Calculations on a vanadium dopant on a Pd site in C11b Ti2Pd (1 in every 9 substituted) with r2SCAN+D3(BJ)-ATM yield a substitution energy of 1.49 eV.